{"compound": "bare Al(111) surface", "system": "N atom (bonded to 2 C and Si, and to Al of the surface) of intact adsorbed SiMe2(NMe2)2, adsorbed at an areal density of 0.91/nm²", "method": "RPBE ΔSCF on r2SCAN+rVV10 geometries", "remark": "not checked against measurements; the hole is probably overscreened in this small cell", "work-function-corrected N 1s BE shift (adsorbate-free surface Φ added) relative to N bonded to 2 C and Si in gas-phase Me2Si(NMe2)2 [eV]": 0.39}
{"compound": "polar-oriented GaN with Si3N4 overlayers", "system": "N atom (bonded to 1 H at 1.01 Å and 2 Si at 1.68 to 1.72 Å; 1.5 Å from the defect's centre; 4.8 Å into the amorphous Si3N4 from the interface at the Ga face (0001) of GaN) at an N vacancy (charge +3; 3.7 Å into the amorphous Si3N4 from the interface at the Ga face (0001) of GaN) in a stack", "method": "HSE06 ΔSCF", "remark": "atoms' shifts narrowly missed their lab check; one small model of the interface; includes a wider rearrangement of the stack; a bond of the stack has broken; a lower structure may be missing; includes this model's interface dipole", "N 1s binding energy shift referenced to the average in the interior of defect-free GaN [eV]": 1.83}